{"formula": "TiC", "sg": "P63/mmc, hexagonal", "xc": "r²SCAN", "crystal density [g/cm^3]": 4.81, "energy relative to competing phases [meV per atom]": 151, "E_coh [eV per atom]": 6.98, "N(E_F) [per eV per atom]": 0.21, "experiment": "TiC (B1, Fm-3m): cohesive energy 1370 kJ/mol; TiC (face-centred cubic, Fm-3m): density 4.93 g/cm³ (298 K)"}
{"formula": "Na16Li4H2(CH3)(CN2)8(NH2)", "sg": "P1", "xc": "r2SCAN+rVV10", "calculated energy gap [eV]": 4.1}
{"formula": "GdRh3", "sg": "R-3m", "case": "(10-11) surface", "xc": "r²SCAN", "work function φ [eV]": 3.2}
{"formula": "Ca2Ni3O8", "sg": "C2/m, monoclinic", "xc": "r2SCAN+U", "shear modulus G [GPa]": 61, "E [GPa]": 161}
{"formula": "CaBiCoSc2I4", "sg": "R3m, rhombohedral", "xc": "r2SCAN+rVV10", "formation energy from the elements [eV per atom]": -1.2}
{"formula": "Li2Zn5As4", "sg": "P-42m, tetragonal", "xc": "r²SCAN", "atomic volume [Å³/atom]": 18}
{"formula": "Zr11N15", "sg": "C2/m, monoclinic", "xc": "r²SCAN", "shear modulus G [GPa]": 102, "E [GPa]": 259}
{"formula": "Li2MgGeSe4", "sg": "I-42m, tetragonal", "case": "(101) slab", "xc": "r2SCAN+rVV10", "surface energy [J m-2]": 0.6}
{"formula": "Mg15GaSi15BAs32", "sg": "P1", "xc": "r2SCANh", "calculated energy gap [eV]": 1.8}
{"formula": "Hf2Be3Bi", "sg": "R-3m, rhombohedral", "case": "(0001) slab", "xc": "r2SCAN+rVV10", "surface energy [J m-2]": 0.2}
{"formula": "Tm3AlO6", "sg": "R-3, rhombohedral", "case": "(21-31) slab", "xc": "r²SCAN", "remark": "4f levels left out", "ionization energy [eV]": 5.5}
{"formula": "TmSbO4", "sg": "P-1, triclinic", "xc": "r²SCAN", "remark": "4f levels left out", "calculated energy gap [eV]": 3.2}
{"formula": "Pb2PtSe2", "sg": "P1", "case": "(010) surface", "xc": "r²SCAN", "ionization energy [eV]": 4.0}
{"formula": "Ni5Pt3", "sg": "P3m1, trigonal", "xc": "GGA-PBEsol", "formation energy from the elements [eV per atom]": 0.0}
{"formula": "ordered In0.5Al0.5P", "sg": "Pmn21, orthorhombic", "xc": "HSE", "p-type Fermi surface complexity factor calculated with the HSE06 hybrid functional": 1.8, "HSE06 hole effective mass along the lightest direction [mₑ]": 0.20, "largest principal hole effective mass (HSE06) [mₑ]": 1.58, "min[E_VB1(k) − E_VB2(k)] for the top two valence bands near the VBM (HSE06) [eV]": 0.21, "assured N_v*K* for holes (HSE06)": 1.8, "assured HSE06 hole DOS effective mass [mₑ]": 0.67}
{"formula": "Cs2Ni(CN)4", "sg": "I4/mcm, tetragonal", "case": "(001) slab, NM calculation", "xc": "r²SCAN", "surface energy [J m-2]": 0.1}